Simulation summary

crystal, case, functional, remark, initial-state O 1s binding-energy shift (relative to its element's mean in the defect-free film) [eV], initial-state O 1s binding-energy shift (relative to the same atom without the defect) [eV]
amorphous oxide of Ga and Zn in the atomic ratio 5:1, "O atom (bonded to 2 Ga and 2 Zn; to 2 Ga and 1 Zn without the defect; 2.45 Å from the defect) at interstitial H (charge -1; as a hydroxyl; nearest metals Zn at 2.5 Å, Ga at 2.5 Å, Ga at 2.5 Å, Ga at 2.6 Å and Ga at 2.8 Å)", r²SCAN, "not checked against measurements; a learned potential made the glass; metals trap two of the electrons; includes a lasting rearrangement of the glass; without the cell's charged background, about 0.2 eV higher per unit of positive charge; with the core hole its sign may differ", -0.41, -0.17
amorphous oxide of In and Ga in the atomic ratio 1:2, "O atom (bonded to 2 In and 2 Ga; to 1 In and 2 Ga without the defect; 2.57 Å from the defect) at an O vacancy holding one H (charge -1; as H on metal; the missing O was bonded to 1 In and 3 Ga; nearest metals Ga at 1.7 Å, Ga at 1.9 Å, Ga at 2.2 Å, In at 2.5 Å and Ga at 3.4 Å)", r²SCAN, "not checked against measurements; a learned potential made the glass; it may ionize in a larger cell; metals trap two of the electrons, and in HSE06 such forms are almost never as stable as charge +1; without the cell's charged background, about 0.2 eV higher per unit of positive charge; with the core hole its sign may differ", -0.08, 0.46
amorphous 1:4:1 indium-gallium-zinc oxide, "O atom (bonded to 1 In, 1 Ga and 1 Zn; 1.69 Å from the defect) at interstitial H (charge +1; as a hydroxyl; nearest metals Ga at 2.2 Å, Zn at 2.4 Å, Ga at 2.7 Å, In at 2.8 Å and In at 2.9 Å)", r²SCAN, "not checked against measurements; a learned potential made the glass; without the cell's charged background, about 0.2 eV higher per unit of positive charge; with the core hole its sign may differ", 0.02, 0.43
amorphous 5:1:6 indium-gallium-zinc oxide, "O atom (bonded to 1 Ga and 3 Zn; 2.65 Å from the defect) at an O vacancy with one H 2.7 Å away (charge -1; as H on metal; the missing O was bonded to 2 In and 2 Zn; the metals nearest to the vacant site are In at 1.7 Å, Zn at 1.9 Å, In at 2.0 Å, Zn at 2.7 Å and Ga at 3.6 Å)", r²SCAN, "not checked against measurements; a learned potential made the glass; it may ionize in a larger cell; metals trap two of the electrons, and in HSE06 such forms are almost never as stable as charge +1; without the cell's charged background, about 0.2 eV higher per unit of positive charge; with the core hole its sign may differ", -0.37, -0.12
amorphous oxide of In and Ga in the atomic ratio 3:1, "O atom (bonded to 3 In; 2.62 Å from the defect) at interstitial H (charge -1; as H on metal; nearest metals In at 1.7 Å, In at 2.0 Å, In at 3.0 Å, In at 3.3 Å and In at 3.4 Å)", r²SCAN, "not checked against measurements; a learned potential made the glass; usually not the lowest form at this charge; without the cell's charged background, about 0.2 eV higher per unit of positive charge; with the core hole its sign may differ", -0.74, 0.00
amorphous 2:1:3 indium-gallium-zinc oxide, "O atom (bonded to 1 In, 1 Ga and 2 Zn; 2.99 Å from the defect) at an O vacancy (charge 0; the missing O was bonded to 1 In and 3 Zn; nearest metals In at 1.4 Å, Zn at 1.9 Å, Zn at 2.0 Å, Zn at 2.2 Å and Zn at 3.2 Å)", r²SCAN, not checked against measurements; a learned potential made the glass; with the core hole its sign may differ, 0.51, 0.07
amorphous 1:2:1 indium-gallium-zinc oxide, "O atom (bonded to 1 In, 1 Ga and 1 Zn; 2.19 Å from the defect) at interstitial H (charge +1; as a hydroxyl; nearest metals Ga at 2.5 Å, Ga at 2.5 Å, Zn at 2.9 Å, In at 3.0 Å and In at 3.9 Å)", r²SCAN, "not checked against measurements; a learned potential made the glass; without the cell's charged background, about 0.2 eV higher per unit of positive charge; with the core hole its sign may differ", 0.30, 0.36
amorphous Ga2O3, "O atom (neighbours Ga at 1.89 Å (which has 4 O), Ga at 1.92 Å (4 O), Ga at 1.93 Å (5 O); 2.17 Å from the defect) at an O vacancy holding one H (charge +1; as H on metal; the missing O was bonded to 3 Ga; nearest metals Ga at 1.9 Å, Ga at 2.0 Å, Ga at 2.4 Å, Ga at 2.8 Å and Ga at 3.6 Å)", r²SCAN, "not checked against measurements; a learned potential made the glass; without the cell's charged background, about 0.2 eV higher per unit of positive charge; with the core hole its sign may differ", 0.46, 1.00
amorphous oxide of Ga and Zn in the atomic ratio 1:5, "O atom (bonded to 4 Zn; 3.78 Å from the defect) at interstitial H (charge +1; as a hydroxyl; nearest metals Zn at 2.4 Å, Zn at 2.4 Å, Zn at 2.5 Å, Zn at 2.5 Å and Zn at 2.7 Å)", r²SCAN, "not checked against measurements; a learned potential made the glass; without the cell's charged background, about 0.2 eV higher per unit of positive charge; with the core hole its sign may differ", 0.18, 0.04
low-density non-crystalline InGaZnO4 (mass density 5.24 g/cm³), "O atom (bonded to 1 In, 1 Ga and 2 Zn; 2.61 Å from the defect) at an O vacancy with one H 2.1 Å away (charge -1; as H on metal; the missing O was bonded to 2 Ga and 1 Zn; the metals nearest to the vacant site are Ga at 1.4 Å, Ga at 1.4 Å, Zn at 1.9 Å, Ga at 3.8 Å and In at 3.8 Å)", r²SCAN, "not checked against measurements; a learned potential made the glass; metals trap two of the electrons, and in HSE06 such forms are almost never as stable as charge +1; without the cell's charged background, about 0.2 eV higher per unit of positive charge; with the core hole its sign may differ", -0.12, -0.09
amorphous oxide of Ga and Zn in the atomic ratio 1:1, "O atom (bonded to 1 Ga and 3 Zn; 3.03 Å from the defect) at interstitial H (charge +1; as a hydroxyl; nearest metals Ga at 2.4 Å, Ga at 2.5 Å, Zn at 2.8 Å, Zn at 2.8 Å and Ga at 3.0 Å)", r²SCAN, "not checked against measurements; a learned potential made the glass; without the cell's charged background, about 0.2 eV higher per unit of positive charge; with the core hole its sign may differ", 0.34, 0.19
amorphous oxide of In and Zn in the atomic ratio 1:3, "O atom (bonded to 1 In and 3 Zn; 3.13 Å from the defect) at an O vacancy (charge 0; the missing O was bonded to 1 In and 3 Zn; nearest metals Zn at 1.5 Å, Zn at 1.5 Å, In at 2.1 Å, Zn at 2.5 Å and Zn at 3.0 Å)", r²SCAN, not checked against measurements; a learned potential made the glass; it may ionize in a larger cell; with the core hole its sign may differ, 0.52, 0.06